Computed values

individual copper adatom on a two-monolayer pseudomorphic molybdenum film on Ta(110); r2SCAN+rVV10 (remark: the added element's arrangement is assumed); distance to the nearest Mo atom (at its lowest site) 2.49 Å; height above the clean surface's outermost atom (at its lowest site) 1.74 Å; Bader charge (at its lowest site) -0.33 e; magnitude of its Hirshfeld spin moment (at its lowest site) 0.00 μB
gaseous LaCl2(SMe), name: dichloro(methanethiolato)lanthanum; PBE0-D3(BJ)//ωB97X-D3(BJ) (remark: not checked against measurements); vertical ionization energy 9.11 eV; adiabatic ionization energy (the cation is rearranged) 8.22 eV; vertical electron affinity 1.21 eV; adiabatic electron affinity 1.29 eV; anion vertical detachment energy 1.40 eV
CH₃CCH* dissociation to CH₂CCH* + H* at the (211) surface of rhodium; harmonic transition-state theory on optB88-vdW//rev-vdW-DF2 (remark: the same calculation in rev-vdW-DF2 missed its lab check on barriers); log10 of the forward rate constant in s⁻¹ (200 °C) 6.8; log10 of the forward rate constant in s⁻¹ (300 °C) 7.8; log10 of the forward rate constant in s⁻¹ (400 °C) 8.5; log10 of the backward rate constant in s⁻¹ (300 °C, per site at unit coverages) 7.2; log10 of the reaction probability per collision from the gas (300 °C) 0.0
amorphous HfO2 with 6.7 OH per nm², reaction O-H* + HfCp2Cl2 → O-Hf(C5H5)Cl2* + CpH (HfCp2Cl2 = dichlorobis(cyclopentadienyl)hafnium) at a full inhibitor layer of acetylacetone (enol) (bound by Hacac + OH* → C5H7O2* + H2O; 3.3 per nm²), less one molecule per cell,, 1.19 nm² cell; HSE06-D3(BJ)//r2SCAN+rVV10 (remark: not checked against measurements; one patch of a glass that a learned potential made); reaction energy (from the separated reactants to the adsorbed products) 0.62 eV; reaction energy (from the separated reactants to the separated products) 0.24 eV
densified SiO₂ glass, one CO2 molecule, at one cell's bottleneck, in a ring of 9 Si and 9 O atoms, centred 1.87 Å from the nearest atom of the undisturbed glass, closest contact O to O 2.25 Å, at the transition state; r2SCAN+rVV10 (remark: the glass is a bond-switching model); harmonic wavenumber of the guest with the glass held still (highest mode) 2450 cm-1; harmonic wavenumber of the guest with the glass held still (2nd highest mode) 1380 cm-1; harmonic wavenumber of the guest with the glass held still (3rd highest mode) 620 cm-1; harmonic wavenumber of the guest with the glass held still (4th highest mode) 560 cm-1; harmonic wavenumber of the guest with the glass held still (5th highest mode) 360 cm-1; harmonic wavenumber of the guest with the glass held still (6th highest mode) 280 cm-1
clean Mo(110), ordered monolayer of the alkyne C10H18 (R-C≡CH → RCC* + ½ H2, R = octyl), 4.77 molecules per nm², 1 per cell; rev-vdW-DF2 (remark: this kind of calculation missed its lab check); monolayer thickness (from the uncoated surface's top atom to the molecules', not counting H) 10.2 Å
gas-phase reaction Mo(NEt2)5 → Mo(NHEt)(NEt2)4 + C2H4; r2SCAN-D4//PBE0-D3(BJ) (remark: not checked against measurements); reaction enthalpy at 298 K 43.0 kJ/mol
amorphous 4:2:3 indium-gallium-zinc oxide, O atom (bonded to 2 In, 1 Ga and 1 Zn; to 2 In and 1 Ga without the defect; 3.83 Å from the defect) at interstitial H (charge +1; as a hydroxyl; nearest metals Zn at 2.3 Å, In at 2.4 Å, Ga at 2.5 Å, Zn at 2.7 Å and In at 3.0 Å); LAK on r2SCAN geometries (remark: such values missed their lab check; a learned potential made the glass; includes a lasting rearrangement of the glass); quadrupole coupling C_Q of ¹⁷O -3.21 MHz